NaAgFeF6 [P42nm, #102] / r2SCAN+U / E_hull 29 meV per atom / calculated density 4.17 g/cm³